Computed values

According to DFT-r2SCAN, Ba4BiSb [P4/mmm] (2 + 2 superlattice) has an average DOS within approximately ±0.4 eV of the Fermi level of 0.537 states/eV per atom.

According to HSE06@PBE, Cd2ZnS2Te [Imm2] has a computed bandgap of 1.20 eV.

At the PBE+D3(BJ) level, a two-dimensional crystal of Pt3Se4Te2 (double layer, interlayer rotation 180°, Se at the Te top site) (remark: doubtful) shows an average DOS within approximately ±0.2 eV of the Fermi level of 0.270 states/eV per atom.

According to MS2, a two-dimensional crystal of CoTe2 (cobalt ditelluride) (parallel-stacked bilayer with Te directly above non-interfacial Te) has a WF of 5.23 eV.